Computed values

Ba1 Pt2 Sr2 (P4/mbm) by r2SCAN => E<sub>f</sub> -0.73 eV/atom